Calculated properties

We ran r2SCAN+rVV10 on interstitial Ag in CdBeTe2 (space group Pna21) (remark: may include the filling of a band) and found that its interstitial silver binding energy is -2.25 eV. We ran DFT-r2SCAN on interstitial Ag in orthorhombic indium molybdate and found that its interstitial silver binding energy is -2.14 eV, its relaxation volume of one Ag interstitial is -20.4 Å3 and its change in total magnetic moment of the cell on adding one Ag atom is 1 Bohr magnetons.